A15 Nb3Si [Pm-3n], Sb substituting for Si, 1 in 8 by SevenNet-l3i5 (machine-learned potential) → substitution energy 0.50 eV
CaBa3Ge2O8 [P-3m1], O-site H (2-fold site), 1 out of 16 by PBEsol+D3 (remark: doubtful: it includes the strain energy of another functional's geometry) → substitution energy 5.13 eV
InAlBi2 [I-42d], Sn substituting for In, 1 in 8 by PET-MAD-S 1.6 (machine-learned potential) → substitution energy 0.42 eV
Ti3Ni2Au3 [P-62m], Ta substituting for Ti, 1 in 9 by r²SCAN+rVV10 → substitution energy 0.90 eV
Ga4PdPt3Ba2 [C222], Ga-site Ge (site 3 of 3), 1 out of 12 by r2SCAN → substitution energy 0.13 eV
L21 AlCo2Ta, Al-site Hg, 1 out of 8 by r2SCAN → substitution energy 2.63 eV
Ag5Cu [P-3m1], Mn substituting for Cu, 1 in 4 by MACE-MPA-0 (machine-learned potential) → substitution energy 0.20 eV
Rh5ZrSc4 [P4/mmm], Zr-site Ta, 1 out of 4 by MACE-MPA-0 (machine-learned potential) → substitution energy 1.00 eV
CoNiGe4 [Fmmm], Al substituting for Ge, 1 in 16 by HSE06 → substitution energy -0.80 eV
MnYbSb2 [P4/nmm], Mn-site Fe, 1 out of 8 by BEEF-vdW (remark: doubtful: it includes the strain energy of another functional's geometry) → substitution energy 0.27 eV
InPd3 [Pm-3m], In-site Mo, 1 out of 8 by SCAN (remark: doubtful: it includes the strain energy of another functional's geometry) → substitution energy 0.80 eV
Pb2Ti6O [P-3m1], Pb-site Sn, 1 out of 6 by PBEsol → substitution energy -0.92 eV
triclinic WCuO4, W-site In, 1 out of 4 by r2SCAN (remark: not the ground state) → substitution energy 6.90 eV
VNb4O12 [P1], Hf substituting for Nb (site 2 of 4), 1 in 8 by r2SCAN (remark: doubtful: the cell isn't fully relaxed) → substitution energy -1.62 eV
Sn3Rh4Sr2Sb [C222], Sn-site Al (5-fold site), 1 out of 9 by HSE06 → substitution energy -0.23 eV
elpasolite CeNaCs2Cl6, Cs-site Ba, 1 out of 8 by PBEsol → substitution energy 0.51 eV